With r2SCAN meta-GGA, we obtain for the interface between Ta3Ni and amorphous Al2O3 (remark: a learned potential made the glass; this method failed a lab check: effective work function on HfO₂) a metal gate effective work function of 4.026 eV.
With r2SCAN meta-GGA, we obtain for the interface between Au3Be and amorphous Al2O3 (remark: a learned potential made the glass; this method failed a lab check: effective work function on HfO₂) a metal gate effective work function of 4.330 eV.